First-principles data

BiCl₆InMg (P-31c) by HSE06 → calculated band gap Eg 3.59 eV
NaIrF6 (R-3) by HSE06 → calculated band gap Eg 1.99 eV